First-principles data

rhombohedral Al5Mo in R-3c by PBEsol + defect scattering theory (remark: not checked against measurements) => off-stoichiometry residual resistivity coefficient per at.% Al excess, for Al atoms occupying Mo sites at low defect concentration 67.5 micro-ohm cm
cubic Al2Y in Fd-3m by RPBE + defect scattering theory (remark: not checked against measurements; this defect holds the excess only below a site fraction of about 6e-12 at 400 °C) => vacancy resistivity per at.% of Al in excess of stoichiometry, dilute limit, for vacant Y sites 56.1 micro-ohm cm
cubic Al2Lu in Fd-3m by r2SCAN + defect scattering theory (remark: not checked against measurements) => off-stoichiometry residual resistivity coefficient per at.% Al excess, for Al atoms occupying Lu sites at low defect concentration 20.4 micro-ohm cm
cubic OsAl in Pm-3m by RPBE + defect scattering theory (remark: not checked against measurements; spin-orbit coupling would change it) => off-stoichiometry residual resistivity coefficient per at.% Al excess, for Al atoms occupying Os sites at low defect concentration 7.81 micro-ohm cm